Simulation summary

crystal  case  functional  remark  result
H/Si(110) (H-capped everywhere but the reacting site)  band of the antisymmetric Ge-H stretch of GeH3 bonded to Si (one mode per cell) at the reacting site before the step GeH3* → GeH* + H2(g) (at two bonded surface atoms (Si-GeH3 and Si-H)), cell covering 1.3 square nanometres  r2SCAN+rVV10  not checked against measurements; this method's intensities are noisy on Si and Ge, and weak ones by twofold or more  infrared intensity per cell for polarization perpendicular to the surface 0.0 km/mol
amorphous SiO2 with 4.1 OH per nm²  band of the bend of OH bonded to Si (one mode per cell) at the reacting site after the step O-H* + SiMe3Cl → O-SiMe2Cl* + CH4, 1.5 nm² cell  DFT-PBEsol  not checked against measurements; one small patch, and a learned potential made the glass; the product may have lower forms  infrared intensity per cell for polarization perpendicular to the surface 4.9 km/mol
hydroxylated (1̄11) face of monoclinic-phase HfO₂ with singly coordinated OH at 2.3 nm⁻² and bridging OH at 2.3 nm⁻²  band of the O-H stretch of weakly hydrogen-bonded OH bonded to Hf (one mode per cell) at the reacting site after the step Mo(CO)6 → Mo(CO)5* + CO, cell covering 1.3 square nanometres  DFT-PBEsol  not checked against measurements; the product may have lower forms; rough, from few k-points  sum of the two in-plane components of the infrared intensity per cell 13 km/mol
hydroxylated α-Al2O3(0001), with 15.3 bridging OH per nm²  band of the umbrella of CH3 bonded to Si (3 modes per cell) at the reacting site after the step O-H* + SiMe3(NMe2) → O-SiMe3* + HNMe2, 1.4 nm² cell  r2SCAN+rVV10  not checked against measurements; the product may have lower forms  infrared intensity per cell for polarization perpendicular to the surface 28 km/mol
H/Ge(110) (H-capped everywhere but the reacting site)  band of the Si-H stretch of SiH2 bonded to Ge and Si (2 modes per cell) at the reacting site after the step Si2H6(g) → Si2H5* + H* (at two bonded surface atoms (bare Ge and bare Ge)), cell covering 1.4 square nanometres  r2SCAN+rVV10  not checked against measurements; this method's intensities are noisy on Si and Ge, and weak ones by twofold or more; the product may have lower forms  infrared intensity per cell for polarization perpendicular to the surface 8.0 km/mol
bare β-Si3N4(0001)  band of the C-H stretch of CH3 bonded to N (the 3rd highest in wavenumber of 3 such; one mode per cell) at the reacting site after the step Hf(NEtMe)4 → Hf(NEtMe)3* + NEtMe*, 1.5 nm² cell  DFT-PBEsol  not checked against measurements; the product may have lower forms  infrared intensity per cell for polarization perpendicular to the surface 13 km/mol
4H-SiC(0001) surface with each topmost Si atom terminated by one H  band of the symmetric C-H stretch of CH3 bonded to Si (3 modes per cell) at the reacting site after the step Si-H* + SiMe3(NMe2) → Si-SiMe3* + HNMe2, cell covering 1.0 square nanometres  rev-vdW-DF2  not checked against measurements; the product may have lower forms  infrared intensity per cell for polarization perpendicular to the surface 15 km/mol
hexagonal La₂O₃(0001) hydroxylated to 10.0 OH groups per nm²  band of the O-H stretch of OH bonded to three La (8 modes per cell), cell covering 1.2 square nanometres  rev-vdW-DF2  not checked against measurements; one of several forms of this termination  infrared intensity per cell for polarization perpendicular to the surface 46 km/mol